Calculated properties

PBEsol gives the (110) surface of AuAgCu2 [Pmmm] (6.6 Å film) a γ_surf of 1.24 J/m^2.
r2SCAN predicts that FeOs2RuAl8 [Pm] has an E_form of -0.47 eV atom⁻¹.
r2SCAN predicts that a PdSiTi(10-10) slab [P-62m] (14.7 Å thick film) has a density of states within about 0.2 eV of the Fermi energy of 0.715 states/eV per atom.
PBEsol predicts that an In5Ir2(001) slab [C2/c] (11.4 Å thick film) has a work function of 4.14 eV.
BEEF-vdW gives a neutral Au antisite on the Ge site (site 1 of 2) in AuGe5Y8 [I-4] (vs. pure elements, 28 atoms/cell) (remark: doubtful: it includes the strain energy of another functional's geometry) an energy of formation of 0.86 eV.
r2SCAN predicts that an atomically thin sheet of I2Mg2Se has a lattice parameter along the a axis of 4.034 Å and a thickness between the outermost atoms of 6.512 Å.
DD-RSH-CAM predicts that Cu substituting for Si in SiN2 [Pa-3] (1 in 8) has a theoretical widest DOS gap near the Fermi level EF of 3.321 eV, a theoretical energy gap between occupied and unoccupied states of 0.000 eV, a total spin moment ms of the cell of 1 μ_B and a highest spin moment of any atom of 0.968 μ_B.
PBEsol+SOC predicts that H6IrLa [R-3m] has a theoretical widest DOS gap near the Fermi level EF of 2.115 eV and a theoretical energy gap between occupied and unoccupied states of 2.115 eV.